Computed values

Task: estimate the r²SCAN+rVV10 result for the (101) surface of PH4Br (P4/nmm).
Answer: surface energy 0.34 J/m²

Q: What does r2SCAN give for Sr2BN2F (Pnma)?
A: The formation energy is -2.04 eV per atom.

Task: estimate the r²SCAN with independent particles and HSE06's gap, where absorption reaches 1 per μm result for Sr2AlO3F (P4/nmm) (gap: HSE06, wavelength: 589, thickness: 500) (remark: by direct transitions alone, 0.92 eV above the indirect gap).
Answer: threshold energy hν for an absorption coefficient of 1 per micron 5.99 eV

Q: What does r²SCAN+D4 give for the (10-2) surface of C14S4F8 (P21/c)?
A: The surface energy is 0.07 J/m².

Q: What does r2SCAN give for Ni5B3 (I4/mcm)?
A: The G is 98 GPa and the modulus of elasticity in tension is 261 GPa.

Q: What does HSE06 give for RbSc5Te8 (C2/m)?
A: The calculated E_g (direct) is 1.23 eV.

Task: estimate the PBEsol result for MnGa (I41/amd).
Answer: atomic volume 13.3 Å3/atom

Q: What does r2SCAN give for half-Heusler MgPdSb (F-43m)?
A: The density ρ is 6.72 g cm⁻³, the formation energy ΔE_cp relative to the most competing phases is -52 meV/atom, the E_coh is 3.45 eV per atom and the N(E_F) is 0.40 per eV per atom.